Computed values

DFT-HSE06 run on monoclinic ZrO2, (Si_Zr + Sr_Zr) complex, charge -1, spin 1/2, about C1 symmetry, nucleus: Si with 4 O at 1.62 to 1.69 Å, part of the defect, 3.07 Å from the atom with the most spin (remark: this charge is never the stable one) finished: spin density integrated over the atom's Voronoi cell = -0.002 electrons, s-orbital spin population in the atom's PAW sphere = -0.001 electrons, atomic p spin population ρp (PAW sphere) = -0.002 electrons, d contribution to the site's PAW-sphere spin magnetisation = 0.001 electrons
PBEsol on HSE06 geometries run on zinc blende SiGe (space group F-43m), Pd_Si, an ordered alloy, charge +1, spin 1/2, about C3v symmetry, nucleus: Pd with 4 Ge at 2.43 to 2.45 Å, part of the defect, 2.43 Å from the atom with the most spin (remark: sensitive to the k-mesh) finished: spin density integrated over the atom's Voronoi cell = 0.171 electrons
PBEsol on HSE06 geometries run on ferroelectric orthorhombic HfO2, (Ti_Hf + Y_Hf) complex, charge 0, spin 1/2, about C1 symmetry, nucleus: Hf with 7 O at 2.08 to 2.20 Å, 2.13 Å from the atom with the most spin (remark: a lower, rearranged state exists; the electron may be partly the host's own) finished: spin density integrated over the atom's Voronoi cell = -0.006 electrons
r²SCAN on HSE06 geometries run on ZrSiO4 (space group I41/amd), La on Zr's site next to interstitial H, charge +1, spin 1/2, about C1 symmetry, nucleus: Si with 4 O at 1.60 to 1.68 Å, 1.68 Å from the atom with the most spin (remark: this charge is never the stable one) finished: spin density integrated over the atom's Voronoi cell = -0.008 electrons
r²SCAN on HSE06 geometries run on HfZrO4 (space group Pc), (Al_Zr + Ti_Hf) complex, polar orthorhombic phase, Hf and Zr in alternate (001) planes, charge -2, spin 1/2, about C1 symmetry, nucleus: Ti with 6 O at 2.02 to 2.20 Å, part of the defect and with the most spin finished: spin density integrated over the atom's Voronoi cell = 0.867 electrons
DFT-HSE06 run on wurtzite GaN, (Mn_Ga + Sc_Ga) complex, charge 0, spin 2, about Cs symmetry, nucleus: Sc with 4 N at 2.05 to 2.09 Å, part of the defect, 3.17 Å from the atom with the most spin finished: spin density integrated over the atom's Voronoi cell = 0.006 electrons, s-orbital spin population in the atom's PAW sphere = 0.001 electrons, atomic p spin population ρp (PAW sphere) = -0.001 electrons, d contribution to the site's PAW-sphere spin magnetisation = 0.007 electrons
DD-PBE0 on HSE06 geometries run on cubic Y2O3 (space group Ia-3), Zr on Y's site next to a vacancy of Y, charge -1, spin 1/2, on the Y site with 6 O at a mean 2.28 Å and the Y site with 6 O at a mean 2.28 Å, about C1 symmetry, nucleus: Y with 6 O at 2.20 to 2.37 Å, 2.28 Å from the atom with the most spin (remark: this charge is never the stable one) finished: spin density integrated over the atom's Voronoi cell = -0.009 electrons
r²SCAN on HSE06 geometries run on cubic diamond (C), Pd_C, charge +1, spin 1/2, about C3v symmetry, nucleus: C with 4 C at 1.49 to 1.56 Å and 1 Pd at 2.51 Å, 1.49 Å from the atom with the most spin, mean of 3 alike finished: spin density integrated over the atom's Voronoi cell = -0.003 electrons